DFT results

With r²SCAN+U, we obtain for RaNi4O8 (space group R-3m) a crystallographic density Dx of 5.35 g/cm^3 and an E_compound − E_competing phases of 50 meV per atom.
With r2SCAN, we obtain for MoPd2 (space group P63/mmc) a crystallographic density Dx of 11.36 g/cm^3, an E_compound − E_competing phases of 58 meV per atom, a cohesive energy per atom of 4.63 eV/atom and a DOS at the Fermi level of 1.02 per eV per atom.
Calculations on the (104) facet of Li6MgTe4 (space group P-4m2) with r2SCAN (remark: may be polar) yield a surface energy γ of 0.35 J m⁻².
With r²SCAN+rVV10, we obtain for Ga2MoO6 (space group P42/mnm) a net magnetic moment μ of 0.00 μ_B/atom.
With r2SCAN, we obtain for neutral V(O) in LaMn3Ti4O12 (space group Im-3) a net magnetic moment of the vacancy supercell relative to the pristine supercell of 2.45 μB.
Calculations on La2CuO2(O2)2 (space group P-1) with r²SCAN+U+rVV10 yield a formation energy from the elements of -2.24 eV/atom.
Calculations on PdThSe2 (space group P21/c) with r2SCAN yield an atomic volume of 22.6 A^3/atom.
With RPBE, we obtain for the (10-11) facet of Mo3S3Br (space group R-3) a DFT (RPBE) adsorption energy for H* of 0.24 eV, an OH adsorption energy (RPBE) of 0.27 eV and a RPBE ΔΔE_ads (H − OH) of -0.03 eV.
Calculations on spinel sodium molybdate with HSE06 yield a calculated E_gap of 6.14 eV. In experiments on Na2MoO4 (Fd-3m), the optical gap is 4.57 eV (absorption edge from [F(R)hv]^2 plot, UV-Vis diffuse reflectance).
Calculations on the (112) facet of W2NiRu (space group I4/mmm) (without spin polarization) with r2SCAN yield a work function of 5.09 eV.
With the study of a defect (r²SCAN, against HSE06's band edges), we obtain for O vacancy in monoclinic LaTaO4 (space group P21/c) a formation energy of the defect with the Fermi level at mid-gap, under growth conditions that favour it of -1.43 eV.
Calculations on Sc2ZrSi2 (space group P4/mbm) with r2SCAN yield a rigidity modulus of 70 GPa and a Young's modulus E of 172 GPa.